DFT results

| Crystal | Symmetry | Method | Result |
|---|---|---|---|
| sodium chromium niobium selenide (Na2Cr3NbSe8) | No. 10 | DFT (r2SCAN) | Na-site V_zz -0.57 ×10²¹ V/m²; η_Q(Na) 0.12; magnitude of C_Q(Na) 1.43 MHz; position of the highest-frequency peak in the sodium NQR spectrum 0.716 MHz; Nb-site V_zz -2.11 ×10²¹ V/m²; η_Q(Nb) 0.87 |
| barium gold antimonide (BaAu10Sb) | No. 47 | DFT (r2SCAN) | Ba-site V_zz 7.36 ×10²¹ V/m²; η_Q(Ba) 0.40; magnitude of C_Q(Ba) 42.0 MHz; position of the highest-frequency peak in the barium NQR spectrum 21.5 MHz; Sb-site V_zz -16.1 ×10²¹ V/m²; η_Q(Sb) 0.39 |
| C8H14N4NiO8 | No. 15 | r2SCAN+rVV10 | Ni-site V_zz -1.02 ×10²¹ V/m²; η_Q(Ni) 0.18; magnitude of C_Q(Ni) 4.01 MHz; position of the highest-frequency peak in the nickel NQR spectrum 2.01 MHz |
| Ba2VO(PO4)2 | No. 15 | r2SCAN+U | Ba-site V_zz 7.26 ×10²¹ V/m²; η_Q(Ba) 0.58; magnitude of C_Q(Ba) 41.4 MHz; position of the highest-frequency peak in the barium NQR spectrum 21.8 MHz; V-site V_zz 7.43 ×10²¹ V/m²; η_Q(V) 0.32 |
| lanthanum rhodium sulfide (La5RhS4) | No. 139 | r2SCAN+rVV10 | Rh-site V_zz 8.56 ×10²¹ V/m²; η_Q(Rh) 0.00 |
| ScNi2In2 intermetallic | No. 129 | DFT (r2SCAN) | Sc-site V_zz 3.29 ×10²¹ V/m²; η_Q(Sc) 0.00; magnitude of C_Q(Sc) 17.5 MHz; position of the highest-frequency peak in the scandium NQR spectrum 3.75 MHz |
| MgPt2Zn2Ga2 intermetallic | No. 166 | DFT (r2SCAN) | Mg-site V_zz 0.19 ×10²¹ V/m²; η_Q(Mg) 0.00; magnitude of C_Q(Mg) 0.929 MHz; position of the highest-frequency peak in the magnesium NQR spectrum 0.279 MHz; Zn-site V_zz -3.17 ×10²¹ V/m²; η_Q(Zn) 0.00 |
| La6GeSb2S3 | No. 12 | r2SCAN+rVV10 | Ge-site V_zz -1.25 ×10²¹ V/m²; η_Q(Ge) 0.72; magnitude of C_Q(Ge) 5.93 MHz; position of the highest-frequency peak in the germanium NQR spectrum 0.946 MHz; Sb-site V_zz 2.04 ×10²¹ V/m²; η_Q(Sb) 0.67 |